oxygen vacancy in amorphous InGaZnO4 (cooling rate 270 K/ps), 168-atom cell, configuration 4, Fermi energy at the conduction band edge, ½O2 reference
functional: HSE06 (relaxed in HSE06)
remark: a learned potential made the glass; not checked against measurements
formation energy of the energetically most favourable site, charge +2: 1.80 eV
formation energy of the energetically most favourable site, charge 0: 2.53 eV